At the r2SCAN+rVV10 level, an F atom (in a molecule with no bond to the surface; bonded to H; accepting 2 H bonds from O, donating an H bond to O) of intact adsorbed HF on amorphous Al2O3 with 7.2 OH per nm² (coverage 0.90 per nm²) (remark: one small patch, and a learned potential made the glass; the surface is metastable, as it has a lower form; at best metastable, as a reacted form is lower) shows an internuclear distance of the fluorine-hydrogen bond of 1.05 Å, a min. accepted H-bond length (H···A, donor O) of 1.68 Å, a H-bond distance between its own H and the accepting O atom of 1.33 Å and a height along the surface normal, measured from the adsorbate-free slab's topmost heavy atom of 0.3 Å.